compound  space group  system  method  remark  heat of formation [eV per atom]
InSb2Se4  Cm  Cm order  OFR2  doubtful: it includes the strain energy of another functional's geometry  -0.31